Task: estimate the DFT (r2SCAN) result for the (210) facet of intermetallic SmRhZn (space group Pnma) (terminated by Rh over Sm).
Answer: direction-averaged surface stress (tensile positive) 1.0 N/m

Q: What does DFT (r2SCAN) give for the (10-11) surface of alpha-B (space group R-3m) (ending in B over B and 2 B)?
A: The E$_{vac}$ − E$_{F}$ is 4.7 eV.
Experimentally, B (amorphous) has a work function of 4.45 eV.

Q: What does hybrid DFT (HSE06) give for a random substitutional alloy of ZnSi$_{0.375}$Sn$_{0.625}$As$_{2}$ (space group I-42d)?
A: The calculated band-gap energy is 1.2 eV.

Task: estimate the DFT (r2SCAN) result for the (001) facet of Tb$_{2}$Ti$_{2}$O$_{5}$S$_{2}$ (space group I4/mmm) (terminated by S over Tb, from the bulk band edges) (remark: 4f levels left out).
Answer: E$_{vac}$ − E$_{CBM}$ 5.4 eV

Q: What does r2SCAN with HSE06 band edges give for a samarium antisite on the cesium site in CsSm(CO$_{3}$)$_{2}$ (space group C2/c) (remark: further charges may be stable; 4f levels left out)?
A: The (2+/0) charge transition level above the VBM is 3.72 eV and the (2+/0) charge transition level below the CBM is 2.32 eV.

Task: estimate the DFT (r2SCAN) result for migration of the palladium interstitial in Sc$_{2}$O$_{3}$ (scandium oxide) (space group Ia-3) (bixbyite, q=0).
Answer: barrier to long-range migration in three dimensions 0.80 eV

Task: estimate the DFT (r2SCAN) result for intermetallic HfTaMn$_{2}$ (space group P4/mmm).
Answer: site-projected magnetic moment of Hf -0.13 μ_B, site-projected magnetic moment of Ta -0.19 μ_B and site-projected magnetic moment of Mn 0.55 μ_B

Q: What does r2SCAN with HSE06 band edges give for Cl on O's site in Y4Ga2O9 (space group P21/c) (site 4e at 0.19 0.01 0.61, in the growth that favours it most)?
A: The formation energy in the +1 charge state with the Fermi level at the valence band maximum is -2.71 eV, the formation energy in the 0 charge state with the Fermi level at the valence band maximum is 1.94 eV and the formation energy in the -1 charge state with the Fermi level at the valence band maximum is 5.72 eV.

Task: estimate the r2SCAN+rVV10 with HSE06 band edges result for Al on Mg's site in MgZnSe2 (space group Pna21) (in the growth that favours it most).
Answer: formation energy in the +1 charge state with the Fermi level at the valence band maximum -1.81 eV, formation energy in the 0 charge state with the Fermi level at the valence band maximum 1.27 eV and formation energy in the -1 charge state with the Fermi level at the valence band maximum 4.76 eV

Task: estimate the r2SCAN with HSE06 band edges result for a hydrogen interstitial in MgCd$_{2}$ZnO$_{4}$ (magnesium cadmium zinc oxide) (space group Imma) (under the most favorable growth conditions for the defect).
Answer: formation energy in the +1 charge state with the Fermi level at the valence band maximum -0.73 eV and formation energy in the 0 charge state with the Fermi level at the valence band maximum 1.18 eV

Task: estimate the hybrid DFT (HSE06) result for selenium substituting for phosphorus in CoP$_{2}$ (cobalt phosphide) (space group P2$_{1}$/c) (reduced coordinates (0.34, 0.63, 0.13), position 4e).
Answer: (+/0) charge transition level above the VBM 0.75 eV and (+/0) charge transition level below the CBM 0.02 eV

Task: estimate the hybrid DFT (HSE06) result for strontium substituting for hafnium complexed with strontium substituting for hafnium in HfZrO$_{4}$ (hafnium zirconium oxide) (space group Pc) (ordered alloy) (remark: the host may rearrange around Sr_Hf–Sr_Hf(0)).
Answer: (0/2-) charge transition level above the VBM 1.41 eV and (0/2-) charge transition level below the CBM 4.18 eV

Task: estimate the HSE06 on a learned potential's paths result for Ca migration by the interstitial mechanism in CaV2O6 (space group C2/m) (charge: 2, path: the easiest).
Answer: migration energy 0.79 eV

Q: What does DFT (r2SCAN) give for the (111) facet of A15 V$_{3}$Ga (terminated by half a plane of Ga over 3 V)?
A: The vertical relaxation of surface gallium (negative towards the centre of the slab) is -0.17 angstrom.

Task: estimate the DFT (r2SCAN) result for the (10-12) surface of CaZn2As2 (space group P-3m1) (ending in half a plane of Ca over Zn, from the bulk band edges).
Answer: ionization potential (IP) 3.4 eV

Q: What does r2SCAN with HSE06 band edges give for interstitial Lu in Lu3ScO6 (space group R-3)?
A: The number of unpaired electrons (q = +3) is 0.00, the number of unpaired electrons (q = +2) is 1, the number of unpaired electrons (q = +1) is 0.00, the number of unpaired electrons (q = 0) is 1 and the number of unpaired electrons (q = -1) is 2.

Q: What does r2SCAN+U give for the (100) surface of GaCrTeO6 (space group P42nm) (ending in 3 O over GaCrTe, from the bulk band edges)?
A: The ionization potential (IP) is 8.0 eV.

Task: estimate the r2SCAN with HSE06 band edges result for an oxygen-site vacancy in CaO (calcium oxide) (remark: further charges may be stable).
Answer: 300 K emission peak width (FWHM) for capture of a CBM electron by the +2 charge state 0.55 eV

Q: What does hybrid DFT (HSE06) give for a copper antisite on the strontium site in SrCuAs (strontium copper arsenide) (space group P6$_{3}$/mmc)?
A: The (0/-) charge transition level above the VBM is 0.00 eV and the (0/-) charge transition level below the CBM is 0.54 eV.

Task: estimate the DFT (r2SCAN) result for the (110) facet of intermetallic Ti$_{4}$NbBi$_{4}$ (space group I4/m) (terminated by Bi over Ti).
Answer: E$_{vac}$ − E$_{F}$ 4.2 eV

Task: estimate the DFT (r2SCAN) result for Cu migration by the interstitial mechanism in CaF2 (space group Fm-3m) (fluorite-type, charge +2, unpaired electrons: 1).
Answer: barrier to long-range migration in three dimensions 2.04 eV

Q: What does r2SCAN with HSE06 band edges give for magnesium substituting for gallium in chalcopyrite AgGaS$_{2}$ (space group I-42d) (under the most favorable growth conditions for the defect) (remark: further charges may be stable)?
A: The formation energy in the +1 charge state with the Fermi level at the valence band maximum is 1.75 eV, the formation energy in the 0 charge state with the Fermi level at the valence band maximum is 0.89 eV and the formation energy in the -1 charge state with the Fermi level at the valence band maximum is 1.32 eV.

Q: What does hybrid DFT (HSE06) give for a hydrogen interstitial in Ba$_{2}$YAlSe$_{5}$ (barium yttrium aluminum selenide) (space group P-1)?
A: The (+/-) charge transition level above the VBM is 1.77 eV and the (+/-) charge transition level below the CBM is 0.76 eV.

Task: estimate the DFT (r2SCAN) result for BiInO3 (space group Pnma).
Answer: distance to the convex hull 36 meV/atom, atomization energy per atom 4.17 eV atom⁻¹, mass density 8.99 g/cm³ and ΔE$_{f}$ with SOC -1.437 eV atom⁻¹